Calculated properties

PBEsol ΔSCF on r²SCAN+rVV10 geometries gives a surface Hf atom (bonded to 6 O, and to O of the adsorbate; 1.6 Å below the adsorbate-free surface's top heavy atom) beside intact adsorbed benzaldehyde on hydroxylated monoclinic HfO2(-111), with 2.3 terminal OH and 2.3 bridging OH per nm² (coverage 0.76 per nm²) (remark: its lab check passed, but had no case like this; less sure for a transition metal in a compound) a core-level Hf 4f7/2 binding-energy shift (relative to the substrate's own line) of 0.29 eV.